Calculated properties

compound; space group; theory; result
trigonal LaIn(PO₄)₂; P3̄; HSE06 hybrid DFT; "electronic contribution to the dielectric constant 3.01; optical index n 1.74; linear birefringence 0.021; optical reflectivity at photon energies below Eg 0.072; electronic polarisability 15.0 Å³ per formula unit"
monoclinic magnesium hexafluoroantimonate; C2; r²SCAN and r²SCAN+rVV10; "electronic contribution to the dielectric constant 2.12; ionic permittivity 2.31; optical index n 1.46; linear birefringence 0.008; optical reflectivity at photon energies below Eg 0.035; electronic polarisability 12.3 Å³ per formula unit"